Q: What does r2SCAN meta-GGA give for monoclinic MgSnAs₂O₈ (C2/m)?
A: The electron Fröhlich coupling constant is 1.76, the electron polaron binding energy is 117 meV, the electron polaron effective mass is 0.55 m_0, the dimensionless Fröhlich hole–phonon coupling constant is 5.15, the hole polaron binding energy is 363 meV and the effective longitudinal optical phonon frequency is 65 meV.

Task: estimate the r2SCAN meta-GGA result for orthorhombic AlLi₃SiO₅ (Pna2₁).
Answer: single-axis rms displacement u_rms (Li, 0 K) 0.080 Å, single-axis rms displacement u_rms (Al, 0 K) 0.043 Å, single-axis rms displacement u_rms (Si, 0 K) 0.041 Å and single-axis rms displacement u_rms (O, 0 K) 0.055 Å